Compound & Case & Theory & Remark & ¹⁷O quadrupole coupling C_Q (eQV_zz/h) [MHz] \\
\hline
amorphous InGaZnO4 (cooled at 270 K/ps) & O atom (bonded to 1 In, 1 Ga and 1 Zn; to 1 Ga and 2 Zn without the defect; 2.88 Å from the defect) at interstitial H (charge -1; as H on metal; nearest metals Zn at 1.6 Å, In at 1.8 Å, Zn at 3.0 Å, Ga at 3.2 Å and In at 3.3 Å) & HSE06 on r²SCAN geometries & such values missed their lab check; a learned potential made the glass; usually not the lowest form at this charge; includes a lasting rearrangement of the glass; the sign means little, as η is near 1 & -4.18 \\